Computed values

In2Al2NAs3 (space group Amm2); DFT-r2SCAN; lattice constant a 4.012 angstrom; b 7.858 angstrom; c lattice constant 11.05 angstrom; crystallographic density D<sub>x</sub> 4.982 g/cm³; average nearest-neighbor distance 2.267 angstrom